Calculated properties

When a neutral selenium vacancy in CaYSeS [R3m, #160] (28-atom supercell, referenced to the pure elements) is calculated with r2SCAN+D3(BJ)-ATM+SOC (remark: doubtful: it includes the strain energy of another functional's geometry), the defect formation energy is 4.91 eV.

We ran r2SCAN+D3(BJ) on a neutral nitrogen vacancy (site 3 of 6) in TaW3Mo2N6 [P3m1, #156] (48-atom supercell, referenced to the pure elements) and found that its defect formation energy is 1.41 eV.

We ran PET-OMat-S+D3(BJ) (machine-learned potential) on a neutral silicon vacancy in MgZn3Si2O8 [C2, #5] (28-atom supercell, referenced to the pure elements) and found that its defect formation energy is 14.61 eV.

We ran HSE06 on a neutral lithium vacancy in LiTiNO [Pmmn, #59] (32-atom supercell, referenced to the pure elements) (remark: doubtful: it includes the strain energy of another functional's geometry) and found that its defect formation energy is 4.36 eV.

We ran PBEsol on a neutral Ni vacancy (11-fold site) in Ni8InSn2 [Immm] (33-atom cell, from the pure elements) and found that its defect formation energy is 0.93 eV.

We ran r2SCAN on a neutral antimony interstitial in BaIn4Sb2 [C2/m, #12] (28-atom supercell, referenced to the pure elements) (remark: doubtful: it includes the strain energy of another functional's geometry) and found that its defect formation energy is 1.17 eV.

We ran PBEsol on a neutral cadmium interstitial in Cd4Zn2S3Te3 [P3m1, #156] (36-atom supercell, referenced to the pure elements) and found that its defect formation energy is 1.80 eV.

We ran MS1 on a neutral thallium interstitial in Tl3SCl [C2/m, #12] (30-atom supercell, referenced to the pure elements) (remark: doubtful: it includes the strain energy of another functional's geometry) and found that its defect formation energy is 1.12 eV.